Calculated properties

When AlTlSb2 (I-42d) is calculated with rev-vdW-DF2 (remark: doubtful: it includes the strain energy of another functional's geometry), the formation energy is 0.03 eV per atom.
When K3NaO2 (P-4m2) is calculated with PBEsol, the formation energy is -1.08 eV per atom.
When ZrAgGa (P-6m2, No. 187) is calculated with r²SCAN, the formation energy is -0.36 eV per atom.
When RbCaSbCl6 (P312, No. 149) is calculated with MS-B86bl, the formation energy is -1.62 eV per atom.
We ran PET-OMat-S (machine-learned potential) on SrZrAu2 (P4/mmm) and found that its formation energy is -0.57 eV per atom.
We ran r²SCAN on W5Ru3 (Pm, No. 6) and found that its formation energy is 0.15 eV per atom.
When InBP2 (R3m, No. 160) is calculated with SCAN (remark: doubtful: it includes the strain energy of another functional's geometry), the formation energy is 0.09 eV per atom.
When YNiHgGe2 (I-4m2) is calculated with SevenNet-l3i5 (machine-learned potential), the formation energy is -0.29 eV per atom.
When CaSn2Se3 (Immm, No. 71) is calculated with SG4 (remark: doubtful: it includes the strain energy of another functional's geometry), the formation energy is -0.94 eV per atom.
When B4PAsSb2 (R3m) is calculated with LDA, the formation energy is 0.19 eV per atom.
When HfSnSe2Te2 (P-3m1, No. 164) is calculated with OFR2 (remark: doubtful: it includes the strain energy of another functional's geometry), the formation energy is -0.66 eV per atom.
We ran mBEEF on Na3CuCl4 (I-42m, No. 121) and found that its formation energy is -1.64 eV per atom.
When Sc2SbTe (R-3m) is calculated with SCAN+rVV10, the formation energy is -1.17 eV per atom.
We ran optB86b-vdW on Cu2SiSe3 (Imm2) and found that its formation energy is -0.25 eV per atom.
When BaPb2SnTe4 (P2/m, No. 10) is calculated with PBEsol, the formation energy is -0.67 eV per atom.
We ran AM05 on LuAsTe (P4/nmm, No. 129) and found that its formation energy is -1.07 eV per atom.
When ordered In0.5Al0.5Te (R-3m, No. 166) is calculated with HSE06 (remark: doubtful: it includes the strain energy of another functional's geometry), the formation energy is -0.35 eV per atom.
When SnMoGe2 (Pmc21) is calculated with PBEsol, the formation energy is 0.25 eV per atom.
We ran r²SCAN on Rh2CuAl (P4/mmm, No. 123) and found that its formation energy is -0.57 eV per atom.
We ran HSE06 on Sc3InO (Pmmm, No. 47) (remark: doubtful: it includes the strain energy of another functional's geometry) and found that its formation energy is -1.48 eV per atom.
When Ba2PdPtH8 (C2/m, No. 12) is calculated with PET-MAD-S 1.6 (machine-learned potential), the formation energy is -0.52 eV per atom.
When K2ScBiTe4 (P2/m, No. 10) is calculated with mBEEF, the formation energy is -1.05 eV per atom.
When InGaAlSb3 (P3m1, No. 156) is calculated with PBEsol, the formation energy is -0.09 eV per atom.
When LaPbO2Cl (P21/m, No. 11) is calculated with HSE06, the formation energy is -2.42 eV per atom.